{"compound": "scandium zinc aluminum oxide ScZnAlO4", "space_group": "Imma", "system": "on the lattice of ScZnGaO4", "method": "DD-PBE0", "computed lowest direct band-gap energy E_dir [eV]": 5.886}
{"compound": "Mg2SbN", "space_group": "R-3m", "system": "on the lattice of Mg2BiN", "method": "HSE06", "computed VBM–CBM gap [eV]": 0.00}
{"compound": "Mg2Ti2Pd", "space_group": "I4/mmm", "method": "r2SCAN", "ρ_calc [g/cm³]": 4.604, "average nearest-neighbor distance [angstrom]": 2.804, "unit-cell edge length a [angstrom]": 2.878, "lattice parameter c [angstrom]": 21.84, "mean distance between the titanium site and the 13 closest atoms [angstrom]": 2.974}
{"compound": "KSiO2H", "space_group": "Cmcm", "system": "on the lattice of KCO2H", "method": "PBEsol", "remark": "without LO-TO splitting", "highest-frequency Γ mode without LO–TO splitting [cm-1]": 2225}
{"compound": "zinc sulfide ZnS", "space_group": "P3m1", "system": "+1% biaxial strain in the (11-20) plane", "method": "HSE06", "computed VBM–CBM gap [eV]": 3.31, "experimental value": "unstrained ZnS (sphalerite, F-43m): band gap = 3.7 eV (0 K)"}
{"compound": "ordered Ta0.5Nb1.5Ni", "space_group": "Amm2", "system": "-2.4% biaxial strain in the (100) plane, other dimensions held", "method": "PBEsol", "remark": "without LO-TO splitting", "highest-frequency Γ mode without LO–TO splitting [cm-1]": 279}
{"compound": "BeInAlSe2S2", "space_group": "C2", "method": "r2SCAN", "E_form [eV per atom]": -0.98}
{"compound": "CdInPSe", "space_group": "R3m", "system": "-1.5% uniaxial strain along [0001]", "method": "PBEsol+D3", "computed lowest direct band-gap energy E_dir [eV]": 0.387}
{"compound": "yttrium ruthenium phosphide Y2RuP", "space_group": "Amm2", "method": "HSE06", "D(E) averaged from about 0.2 eV below to about 0.2 eV above EF [states/eV per atom]": 0.418, "Fermi velocity averaged over the Fermi surface [10⁵ m/s]": 4.061}
{"compound": "Cs2BaMgI2Br4", "space_group": "I4/mmm", "method": "PBEsol", "reciprocal of the direction-averaged inverse hole effective mass [m_0]": 1.313}
{"compound": "Co5Pd", "space_group": "P-3m1", "method": "r2SCAN", "unit-cell edge length a [angstrom]": 2.551, "lattice parameter c [angstrom]": 12.38, "ρ_calc [g/cm³]": 9.547, "average nearest-neighbor distance [angstrom]": 2.478, "minimum first-shell coordination distance d_min of Co [angstrom]": 2.455, "longest Co–neighbour distance in the first coordination sphere [angstrom]": 2.658}
{"compound": "ZrRhPdAg intermetallic", "space_group": "Pmmm", "method": "r2SCAN", "mean atomic volume [A^3/atom]": 16.3}
{"compound": "potassium strontium rhodium hydride KSrRhH6", "space_group": "F-43m", "system": "+2% biaxial strain in the (110) plane", "method": "LDA", "computed lowest direct band-gap energy E_dir [eV]": 2.843}
{"compound": "γ'-MoC", "space_group": "P63/mmc", "system": "at 4 GPa", "method": "HISS", "mean atomic volume [A^3/atom]": 10.0}
{"compound": "Mg2AuNi", "space_group": "P4/mmm", "method": "LDA", "remark": "without LO-TO splitting", "highest-frequency Γ mode without LO–TO splitting [cm-1]": 345}
{"compound": "LaScPt2Zn intermetallic", "space_group": "I-4m2", "method": "HSE06", "E_form [eV per atom]": -1.11}
{"compound": "scandium cobalt nickel boride Sc2CoNi5B4", "space_group": "Cmmm", "method": "PBEsol", "D(E) averaged from about 0.4 eV below to about 0.4 eV above EF [states/eV per atom]": 0.507, "Voigt–Reuss–Hill shear modulus [GPa]": 129.7, "Young's modulus E in the Hill approximation [GPa]": 326.8, "Γ-point frequency of the computational cell's topmost phonon branch [cm-1]": 703.2, "νH": 0.260, "polycrystalline P-wave velocity [km s⁻¹]": 7.762}
{"compound": "B2NP", "space_group": "P3m1", "method": "PBEsol", "mean atomic volume [A^3/atom]": 8.7}
{"compound": "Cu2SiO3", "space_group": "Cmc21", "system": "-0.8% biaxial strain in the (100) plane", "method": "r2SCAN+D3(BJ)", "lowest zone-centre optic mode frequency (negative when imaginary) [cm-1]": 54.98}
{"compound": "MnCoF6", "space_group": "R-3", "method": "HSE06", "remark": "not the ground state", "effective mass of electrons [m_0]": 2.16}
{"compound": "TiCu5 intermetallic", "space_group": "F-43m", "method": "MACE-MPA-0 (machine-learned potential)", "mean atomic volume [A^3/atom]": 12.9}
{"compound": "ScAg3As2O8", "space_group": "C2/m", "system": "+3% uniaxial strain along [010], other dimensions held", "method": "TM", "E_strain [meV atom⁻¹]": 4.882, "stress along the uniaxial loading direction (positive for tension) [GPa]": 4.268}
{"compound": "RuCu7 intermetallic", "space_group": "Fm-3m", "method": "PET-OMat-S (machine-learned potential)", "mean atomic volume [A^3/atom]": 12.2}
{"compound": "CaIrGa3 intermetallic", "space_group": "I4mm", "method": "r2SCAN+SOC", "mean atomic volume [A^3/atom]": 19.3}
{"compound": "MnAu2Ga intermetallic", "space_group": "Fm-3m", "method": "r2SCAN", "ρ_calc [g/cm³]": 13.09, "average nearest-neighbor distance [angstrom]": 2.775, "unit-cell edge length a [angstrom]": 6.408, "mean distance between the gold site and the 8 closest atoms [angstrom]": 2.775}
{"compound": "La4Pd2Zn2BC", "space_group": "I4/mmm", "system": "+2.4% uniaxial strain along [100], other dimensions held", "method": "r2SCAN+SOC", "D(E) averaged from about 0.2 eV below to about 0.2 eV above EF [states/eV per atom]": 0.591, "E_strain [meV atom⁻¹]": 4.044, "stress along the uniaxial loading direction (positive for tension) [GPa]": 2.267}
{"compound": "KNaCdSnS4", "space_group": "I-4", "method": "SCAN+rVV10", "effective mass of electrons [m_0]": 0.30}
{"compound": "MgPd5 intermetallic", "space_group": "P-62m", "method": "r2SCAN", "D(E) averaged from about 0.2 eV below to about 0.2 eV above EF [states/eV per atom]": 1.144}
{"compound": "barium magnesium calcium selenide Ba2MgCaSe4", "space_group": "P2/m", "method": "SevenNet-l3i5 (machine-learned potential)", "E_form [eV per atom]": -1.77}
{"compound": "ordered Nb2Ge0.5Si0.5N", "space_group": "P-6m2", "method": "LDA", "mean atomic volume [A^3/atom]": 13.5}
{"compound": "cadmium zinc oxide CdZn2O3", "space_group": "P31m", "method": "r2SCAN+D4", "mean atomic volume [A^3/atom]": 13.1}
{"compound": "ordered Mg0.5Cd0.5Se", "space_group": "I-42d", "method": "PET-OMAD-S (machine-learned potential)", "mean atomic volume [A^3/atom]": 27.1}